polar orthorhombic (Pca21) ZrO2 with Ge on 6.25% of the cation sites and uncompensated vacancies on 1.56% of the O sites, stress-free, one quasi-random Zr30Ge2O63 cell / LDA (remark: not checked against measurements) / Hill bulk modulus, B_H: 206 GPa / G_VRH: 97 GPa
monoclinic (P21/c) HfO2 with Ga on 9.38% of the cation sites and P on 9.38% of the cation sites, stress-free, one quasi-random Hf26Ga3P3O64 cell / r2SCAN+rVV10 (remark: not checked against measurements) / Hill bulk modulus, B_H: 187 GPa / G_VRH: 82 GPa
monoclinic (P21/c) ZrO2 with Ge on 3.12% of the cation sites and Ti on 3.12% of the cation sites, stress-free, one quasi-random Zr30GeTiO64 cell / r2SCAN+rVV10 (remark: not checked against measurements) / Hill bulk modulus, B_H: 176 GPa / G_VRH: 84 GPa
ZrO2:Ge (polar orthorhombic, Pca2_1) with Ge on 3.12% of cation sites and 3.12% of O sites vacant, the vacancies uncompensated, stress-free, Zr31GeO62 SQS supercell, one configuration / PBEsol (remark: not checked against measurements) / Hill bulk modulus, B_H: 189 GPa / G_VRH: 94 GPa